Formula  Space group  Case  Functional  Remark  Result
(100) orthorhombic NbCuK$_{2}$S$_{4}$ surface  Fddd, orthorhombic  film 5.5 angstroms in thickness  HSE06 hybrid DFT  -  calculated band gap 1.3 eV
(110) monoclinic Ni$_{2}$Ge$_{3}$O$_{8}$ surface  C2/m, monoclinic  film 14.6 angstroms in thickness  r2SCAN meta-GGA  -  surface energy 1.4 J/m^2
(100) orthorhombic InTa$_{2}$Se$_{2}$S$_{2}$ surface  Imm2, orthorhombic  film 6.8 angstroms in thickness  DFT-LDA  doubtful: it includes the strain energy of another functional's geometry  surface energy 1.1 J/m^2
Rh2ZnGe  P4/mmm  (110) surface, 4.2 Å film  r2SCAN meta-GGA  -  work function φ 4.7 eV
(100) monoclinic ZnNi$_{4}$O$_{5}$ surface  C2/m, monoclinic  film 12.8 angstroms in thickness  r2SCAN meta-GGA  not the ground state; doubtful  surface energy 2.1 J/m^2
triclinic V$_{2}$Bi$_{4}$O$_{11}$  P-1, triclinic  Mg replacing Bi (site 2 of 2), substituted fraction x = 1/8  HSE06 hybrid DFT  -  a-axis lattice constant 5.694 Å; unit-cell edge length b 5.661 Å; c 8.133 Å; average nearest-neighbor distance at the 7-coordinate dopant site 2.346 Å; volume change per atom -4.734 %
(101) tetragonal RuV$_{8}$ surface  I4/mmm, tetragonal  film 11.2 angstroms in thickness  HISS  -  work function φ 3.8 eV
(100) tetragonal GaRhZr$_{4}$ surface  I422, tetragonal  film 9.9 angstroms in thickness  r2SCAN+D3(BJ)+SOC  doubtful: it includes the strain energy of another functional's geometry  surface energy 2.3 J/m^2
Nb3CN2  Immm  -  r2SCAN meta-GGA  -  density of states N(E) averaged over approximately E$_{F}$ ± 0.4 eV 0.381 states/eV per atom
half-Heusler RuZrSb  -  -  r2SCAN meta-GGA  -  density of states N(E) averaged over approximately E$_{F}$ ± 0.4 eV 1.080 states/eV per atom
tetragonal In$_{2}$Ca$_{4}$O  I4$_{1}$/amd, tetragonal  -  DFT (PBEsol)  -  V/N 23 A^3/atom
monoclinic Co$_{2}$Fe$_{3}$Mn$_{9}$Ge$_{2}$  Pm, monoclinic  -  DFT (PBEsol)  doubtful  density of states N(E) averaged over approximately E$_{F}$ ± 0.4 eV 1.157 states/eV per atom; spin polarization around the Fermi energy 24.94 %; maximum local spin moment 2.110 μ_B; enthalpy of mixing ΔH$_{mix}$ from the R-3m end members Fe$_{6}$CoGe and Mn$_{6}$CoGe 12.41 meV atom⁻¹
ScAgZnAl  F-43m  (110) surface, 6.8 Å film  r2SCAN meta-GGA  -  surface energy 1.3 J/m^2
HgMgS$_{2}$  -  (010) film, thickness: approx. 9 Å, indexing: ordered cell, substitution: Zn for outermost Hg  r2SCAN meta-GGA  -  ionization potential 6.3 eV
LaLu3O6  Cm  -  DFT (PBEsol)  -  V/N 14 A^3/atom
(100) tetragonal AgRhMg$_{6}$ surface  I4/mmm, tetragonal  film 11.4 angstroms in thickness  r2SCAN meta-GGA  -  density of states N(E) averaged over approximately E$_{F}$ ± 0.2 eV 0.412 states/eV per atom
trigonal Hg$_{3}$SeTe$_{2}$  P3m1, trigonal  neutral Hg-on-Se antisite (site 2 of 2), simulation box of 36 atoms  HSE06 hybrid DFT  -  calculated occupied-unoccupied gap 0.000 eV; maximum local spin moment 0.000 μ_B
trigonal SnSi$_{11}$  P31m, trigonal  neutral Si vacancy (site 2 of 5), simulation box of 36 atoms  HSEsol  doubtful  cell spin magnetic moment 0.000 μ_B
In4AlPAs4  I-4m2  Si substituting for As (next to 2 Al and 2 In), 1 in 12  HSE06 hybrid DFT  -  calculated largest energy gap near the Fermi level 0.762 eV; calculated occupied-unoccupied gap 0.000 eV
(10-10) rhombohedral SnZnRh$_{4}$Sc$_{2}$ surface  R-3m, rhombohedral  film 5.1 angstroms in thickness  r2SCAN meta-GGA  -  work function φ 3.9 eV
(001) orthorhombic IrTa surface  Pmma, orthorhombic  film 9.6 angstroms in thickness  DFT (PBEsol)  -  surface energy 2.6 J/m^2
monoclinic NbTa$_{5}$C$_{3}$Se$_{6}$  Cm, monoclinic  -  r2SCAN-L  doubtful: it includes the strain energy of another functional's geometry  enthalpy of mixing ΔH$_{mix}$ from the R-3m end members Nb$_{2}$CSe$_{2}$ and Ta$_{2}$CSe$_{2}$ -2.511 meV atom⁻¹
Mg4Ag3Ge  R-3m  (11-20) surface, 9.3 Å film  r2SCAN meta-GGA  -  surface energy 0.8 J/m^2
ScNi4Ga  F-43m  -  vdW-DF-cx  -  density of states N(E) averaged over approximately E$_{F}$ ± 0.4 eV 0.760 states/eV per atom
monoclinic InCu$_{2}$Pd$_{2}$  C2/m, monoclinic  -  r2SCAN meta-GGA  -  a-axis lattice constant 8.537 Å; unit-cell edge length b 4.000 Å; c 6.097 Å; mass density 10.29 g/cm^3; average distance from each atom to its closest neighbor 2.622 Å; mean nearest-neighbour (NN) distance of indium for a coordination number of 12 2.766 Å
monoclinic Pt$_{3}$Ge  C2/m, monoclinic  -  DFT (PBEsol)  -  density of states N(E) averaged over approximately E$_{F}$ ± 0.4 eV 0.347 states/eV per atom
orthorhombic Pt$_{3}$Ti$_{3}$Ta$_{2}$  Cmmm, orthorhombic  -  MACE-MPA-0 (machine-learned potential)  -  G$_{Hill}$ 35.61 GPa; VRH-averaged elastic modulus E 100.4 GPa; highest phonon frequency at q = 0 for the cell used in the calculation 195.1 cm^-1; enthalpy of mixing ΔH$_{mix}$ from the Cmmm end members Ta$_{5}$Pt$_{3}$ and Ti$_{5}$Pt$_{3}$ 20.07 meV atom⁻¹; VRH Poisson's ratio 0.410; polycrystalline longitudinal sound velocity 4.081 km s⁻¹
Mn2FeGa  -  (110) film, about 8 Å thick  r2SCAN meta-GGA  -  calculated band gap 0.0 eV
(010) monoclinic AgH$_{3}$NBr surface  P2$_{1}$/m, monoclinic  film 8.9 angstroms in thickness  rev-vdW-DF2  -  ionization potential 5.4 eV
monoclinic Bi$_{2}$Au$_{7}$CdPd$_{8}$  Cm, monoclinic  -  DFT (PBEsol)  -  enthalpy of formation -0.2 eV/atom
trigonal CoRh  P-3m1, trigonal  -  DFT (PBEsol)  -  magnetic moment 0.9 Bohr magnetons per atom
tetragonal GaAg$_{2}$ScS$_{4}$  I-4, tetragonal  Pb replacing Ga, substituted fraction x = 1/5  HLE17  -  cell spin magnetic moment 0.995 μ_B; maximum local spin moment 0.127 μ_B